With PBE, we obtain for the PdNiGeSi (001) surface (P2_1/m) (12.0 Å thick layer) a work function of 4.59 eV. Calculations on the CdHgSSe (11-20) surface (P3m1) (6.3 Å thick layer) with LDA yield an average nearest-neighbor distance of 2.492 Å, a height difference between the highest and lowest nuclei in the film of 4.652 Å and a shortest nearest-neighbor distance of 2.423 Å. Experiment gives bulk ZnS (4H, P63mc) a band gap of 3.85 eV. Calculations on the 4H-ZnS (11-20) surface (9.5 Å thick layer) with PBE0 yield a theoretical E_gap of 4.52 eV. Calculations on Fe substituting for Ti (site 2 of 2) in hexagonal BaTiO3 (P63/mmc) (1 in 6) with r2SCAN yield a cell spin magnetic moment of 4 μB and a highest spin magnetic moment among all atomic sites of 3.415 μB. Calculations on BaSrZrSnO6 (Pmmm) with PBE (remark: doubtful: it includes the strain energy of another functional's geometry) yield a formation energy referenced to the P4/mmm phases of Ba2ZrSnO6 and Sr2ZrSnO6 of 1.200 meV per atom. Calculations on AlTlS2 (P63/mmc) with optB88-vdW yield a theoretical E_gap (HOMO-LUMO) of 0.108 eV. With revPBE, we obtain for Ni2Ge (P63/mmc) a density of states N(E) averaged over approximately EF ± 0.2 eV of 0.669 states/eV per atom. Calculations on the ordered Sc0.5Al0.5N (010) surface (Pmmn) (10.9 Å thick layer) with PBEsol yield an ionization potential of 4.04 eV. With LAK, we obtain for an As dopant on a Si site (As_Si) in hR3-CaSi2 (1 out of 32) (remark: doubtful: it includes the strain energy of another functional's geometry) a substitution energy E_sub of 0.04 eV. Calculations on Mg2GeSnN4 (Pc) with PBE yield a reciprocal of the direction-averaged inverse hole effective mass of 0.508 mₑ. Measurements on SiO2 (amorphous, fused silica) find a mean surface energy of 0.3 J/m² (approximate, solid-vapour). Calculations on the α-cristobalite SiO2 (001) surface (8.8 Å thick layer) with LDA (remark: doubtful: it includes the strain energy of another functional's geometry) yield an E_surf of 2.14 J/m2. In the lab, SrB6 (Pm-3m) shows a work function of 2.7 eV (effective Richardson value, thermionic emission). Calculations on the SrB6 (311) surface (Pm-3m) (6.3 Å thick layer) with HSE06 yield a work function of 3.69 eV.